Simulation summary

DFT (PBE) run on CoPtNi [P3m1], (11-20) surface, 4.0 Å film finished: D(E) averaged from about 0.2 eV below to about 0.2 eV above EF = 1.415 states/eV per atom, spin polarisation in the vicinity of the Fermi level = -68.45 %, largest local spin magnetic moment μ_spin = 2.035 μ_B
GFN1-xTB (tight binding) run on Si4Ge3C [P-43m, #215], V_{C}⁰ defect, 32-site supercell finished: D(E) averaged from about 0.4 eV below to about 0.4 eV above EF = 0.349 states/eV per atom